DFT results

Compound, Space group, Theory, Result
Mg2Pt3Sc3, #193, r²SCAN, average QTAIM atomic volume of Sc 12.0 Å³; average QTAIM atomic volume of Mg 5.8 Å³; average QTAIM atomic volume of Pt 34.5 Å³
BCsK2Se3, #59, r2SCAN+rVV10, hole effective mass along [100] 1.0 m0; hole effective mass along the c axis 1.2 m0; effective hole mass parallel to b 3.7 m0